Simulation summary

According to DFT (PBEsol), a gold-on-platinum substitution (AuPt) (site 1 of 4) in NiPt<sub>9</sub>Sc<sub>2</sub> (P4/mmm, no. 123) (1 in 18) has a mean density of states in a window of roughly ±0.4 eV centred on E<sub>F</sub> of 0.980 states/eV per atom and a spin polarization ratio near the Fermi energy of -8.14 %.
At the r2SCAN meta-GGA level, Sb substituting for Si (3-fold site) in La2CuSi2 (C2/m) (1 in 12) shows a mean density of states in a window of roughly ±0.4 eV centred on E<sub>F</sub> of 0.576 states/eV per atom.
At the r2SCAN+rVV10+SOC level, a cadmium-on-palladium substitution (CdPd) in Hf<sub>3</sub>Pd<sub>3</sub>Zn<sub>2</sub> (P6<sub>3</sub>/mcm, no. 193) (1 in 12) shows a mean density of states in a window of roughly ±0.4 eV centred on E<sub>F</sub> of 0.561 states/eV per atom.
At the MS-PBEl level, a molybdenum-on-scandium substitution (MoSc) (site 2 of 2) in PSc<sub>6</sub>Se<sub>2</sub>Te<sub>3</sub> (C2/m, no. 12) (1 in 18) shows a mean density of states in a window of roughly ±0.4 eV centred on E<sub>F</sub> of 0.468 states/eV per atom.